{"compound": "cubic BaTiO3", "space_group": "Pm-3m", "system": "gap: HSE06, wavelength: 589, thickness: 500", "method": "r²SCAN with independent particles and HSE06's gap", "spread of the onset of absorption between polarisations [eV]": 0.00, "absorption coefficient at 589 nm [per μm]": 0.00, "limiting solar efficiency of a film 500 nm thick [%]": 2.0, "electronic permittivity by independent particles": 5.32, "Abbe number": 16.1, "measured": "BaTiO3 (P4mm): electronic permittivity 5.8 (square of refractive index)"}